Computed values

With HSE06 on r2SCAN geometries, we obtain for an O atom (bonded to 1 In, 1 Ga and 1 Zn; to 1 In, 2 Ga and 1 Zn without the defect; 2.09 Å from the defect) at interstitial H (charge +1; as a hydroxyl; nearest metals Zn at 2.4 Å, In at 2.6 Å, In at 2.6 Å, Ga at 2.9 Å and Ga at 3.0 Å) in amorphous InGaZnO_x (In/Ga/Zn molar ratio 1/2/1) (remark: such values missed their lab check; a learned potential made the glass) a quadrupole coupling C_Q of ¹⁷O of 4.61 MHz.
With HSE06 on r2SCAN geometries, we obtain for an O atom (neighbours Ga at 1.87 Å (which has 4 O), Ga at 1.90 Å (4 O), In at 2.13 Å (5 O); 2.42 Å from the defect) at an O vacancy (charge +2; the missing O was bonded to 3 In and 1 Ga; nearest metals In at 2.2 Å, Ga at 2.4 Å, In at 2.4 Å, In at 2.6 Å and Ga at 3.4 Å) in InGaZnO4 in the amorphous phase (remark: such values missed their lab check; a learned potential made the glass) a quadrupole coupling C_Q of ¹⁷O of 7.15 MHz and a field-gradient asymmetry η of 0.21.
Calculations on an O atom (bonded to 2 In and 2 Zn; 3.56 Å from the defect) at an O vacancy (charge +2; the missing O was bonded to 3 In and 1 Zn; nearest metals In at 2.3 Å, In at 2.7 Å, Zn at 2.7 Å, In at 2.8 Å and In at 3.4 Å) in amorphous In-Ga-Zn oxide (In:Ga:Zn = 5:1:3) with HSE06 on r2SCAN geometries (remark: such values missed their lab check; a learned potential made the glass; includes a lasting rearrangement of the glass) yield a quadrupole coupling C_Q of ¹⁷O of -2.41 MHz.
Calculations on an O atom (bonded to 3 Ga; 2.90 Å from the defect) at an O vacancy (charge +2; the missing O was bonded to 4 Ga; nearest metals Ga at 1.9 Å, Ga at 2.1 Å, Ga at 2.4 Å, Ga at 2.6 Å and Ga at 3.1 Å) in Ga2O3 in the amorphous phase with r²SCAN (remark: such values missed their lab check; a learned potential made the glass) yield a quadrupole coupling C_Q of ¹⁷O of 4.88 MHz and a field-gradient asymmetry η of 0.28.
With LAK on r2SCAN geometries, we obtain for an O atom (bonded to 2 In and 2 Ga at 1.86 to 2.34 Å) in amorphous InGaZnO_x (In/Ga/Zn molar ratio 3/1/2) (defect-free quenched configuration #5) (remark: such values missed their lab check; a learned potential made the glass) a quadrupole coupling C_Q of ¹⁷O of 3.37 MHz.
With HSE06 on r2SCAN geometries, we obtain for an O atom (bonded to 2 In, 1 Ga and 1 Zn; 2.76 Å from the defect) at an O vacancy holding one H (charge +1; as H on metal; the missing O was bonded to 3 In; nearest metals In at 2.1 Å, In at 2.1 Å, In at 2.6 Å, In at 3.3 Å and Zn at 3.5 Å) in amorphous InGaZnO_x (In/Ga/Zn molar ratio 2/1/2) (remark: such values missed their lab check; a learned potential made the glass; the sign means little, as η is near 1) a quadrupole coupling C_Q of ¹⁷O of -3.56 MHz.
With LAK on r2SCAN geometries, we obtain for an O atom (bonded to 3 In and 1 Zn; 2.74 Å from the defect) at an O vacancy (charge 0; the missing O was bonded to 2 In and 1 Zn; nearest metals In at 1.7 Å, Zn at 1.7 Å, In at 1.8 Å, Zn at 3.4 Å and Zn at 3.5 Å) in amorphous In-Zn oxide (In:Zn = 1:1) (remark: such values missed their lab check; a learned potential made the glass) a quadrupole coupling C_Q of ¹⁷O of 4.14 MHz.
Calculations on an O atom (bonded to 3 Ga at 1.84 to 2.07 Å) in indium gallium oxide (amorphous, 1 In per 5 Ga) (defect-free quenched configuration #1) with LAK on r2SCAN geometries (remark: such values missed their lab check; a learned potential made the glass) yield a quadrupole coupling C_Q of ¹⁷O of -3.61 MHz.
With LAK on r2SCAN geometries, we obtain for an O atom (bonded to 1 In and 2 Ga; 2.75 Å from the defect) at interstitial H (charge -1; as a hydroxyl; nearest metals Ga at 2.2 Å, Zn at 2.2 Å, Ga at 2.5 Å, Zn at 2.6 Å and In at 3.1 Å) in amorphous In-Ga-Zn oxide (In:Ga:Zn = 4:2:3) (remark: such values missed their lab check; a learned potential made the glass; metals trap two of the electrons, and in HSE06 such forms are almost never as stable as charge +1; includes a lasting rearrangement of the glass) a quadrupole coupling C_Q of ¹⁷O of 3.97 MHz.
Calculations on an O atom (bonded to 1 In and 3 Zn; 3.78 Å from the defect) at an O vacancy holding two H (charge +2; as one H on metal and a hydroxyl; the missing O was bonded to 1 In and 3 Zn; nearest metals Zn at 1.9 Å, Zn at 2.2 Å, In at 2.3 Å, Zn at 2.8 Å and Zn at 3.1 Å) in amorphous In-Zn oxide (In:Zn = 1:5) with LAK on r2SCAN geometries (remark: such values missed their lab check; a learned potential made the glass) yield a quadrupole coupling C_Q of ¹⁷O of -2.55 MHz.
Calculations on an O atom (bonded to 1 In and 2 Ga; 3.39 Å from the defect) at an O vacancy holding one H (charge +1; as H on metal; the missing O was bonded to 3 Ga; nearest metals Ga at 1.7 Å, Ga at 1.9 Å, Ga at 2.0 Å, Zn at 3.5 Å and Zn at 3.5 Å) in amorphous In-Ga-Zn oxide (In:Ga:Zn = 1:3:2) with HSE06 on r2SCAN geometries (remark: such values missed their lab check; a learned potential made the glass; the sign means little, as η is near 1) yield a quadrupole coupling C_Q of ¹⁷O of 3.82 MHz.
With LAK on r2SCAN geometries, we obtain for an O atom (bonded to 2 In and 3 Zn; to 2 In and 2 Zn without the defect; 3.79 Å from the defect) at interstitial H (charge -1; as a hydroxyl; nearest metals Zn at 2.2 Å, Zn at 2.3 Å, In at 2.5 Å, In at 2.6 Å and In at 2.6 Å) in indium zinc oxide (amorphous, 1 In per 3 Zn) (remark: such values missed their lab check; a learned potential made the glass; it may ionize in a larger cell; metals trap two of the electrons, and in HSE06 such forms are almost never as stable as charge +1; includes a lasting rearrangement of the glass; the sign means little, as η is near 1) a quadrupole coupling C_Q of ¹⁷O of -1.17 MHz.